First-principles data

Compound	Symmetry	Theory	Result
UIrB3	P63/mmc	r2SCAN	ε″ (interband, 3 eV) 18; ε″ (interband, 5 eV) 9.8
Hf3RuN	Cmcm	r2SCAN	ε″ (interband, 3 eV) 15; ε″ (interband, 5 eV) 9.0
Ca₅Sb₃	P6₃/mcm	r²SCAN+rVV10	ε″ (interband, 3 eV) 14; ε″ (interband, 5 eV) 6.4
RhTeS	P2₁/c	r2SCAN	ε″ (interband, 0.5 eV) 66; ε″ (interband, 0.75 eV) 36; ε″ (interband, 1 eV) 16; ε″ (interband, 1.25 eV) 9.4; ε″ (interband, 1.5 eV) 8.1; ε″ (interband, 2 eV) 17
Ba₃Sn₁₁	Immm	r2SCAN	ε″ (interband, 3 eV) 14; ε″ (interband, 5 eV) 4.3
Zr₃Ga	Pm-3n	r2SCAN	ε″ (interband, 0.5 eV) 113; ε″ (interband, 0.75 eV) 78; ε″ (interband, 1 eV) 45; ε″ (interband, 1.25 eV) 44; ε″ (interband, 1.5 eV) 31; ε″ (interband, 2 eV) 23
Ni₅Rh₂Cu	I4/mmm	r2SCAN	ε″ (interband, 3 eV) 11; ε″ (interband, 5 eV) 5.3
Au₃GaSi	Cmcm	r2SCAN	ε″ (interband, 0.5 eV) 34; ε″ (interband, 0.75 eV) 27; ε″ (interband, 1 eV) 19; ε″ (interband, 1.25 eV) 22; ε″ (interband, 1.5 eV) 17; ε″ (interband, 2 eV) 13